crystal & symmetry & system & theory & result \\
\hline
Fe$_{2}$Co$_{3}$Cu$_{3}$ & P$\bar{4}$m2, #115 & - & EAM (force field) & volume 11.6 Å³ per atom \\
ordered Sn$_{0.5}$GeSi$_{1.5}$N$_{4}$ & Pm, #6 & - & GGA-PBEsol & bulk modulus 154 GPa \\
LiSrGaP$_{2}$ & I$\bar{4}$m2, #119 & +2% uniaxial strain along [110], other dimensions held & GGA-PBEsol & energy relative to the unstrained cell 2.297 meV/atom; uniaxial stress, positive in tension 1.965 GPa \\
NaLiNb2O6 & R3 & at 3 GPa & GGA-PBE & volume 11.6 Å³ per atom \\